| compound | space group | method | remark | ΔE_mix vs. I-42m In4AsSb3 and I-42m Al4AsSb3 [meV per atom] |
|---|---|---|---|---|
| Al3AsInSb3 | Cm, No. 8 | DFT-HSE06 | doubtful: it includes the strain energy of another functional's geometry | 2.988 |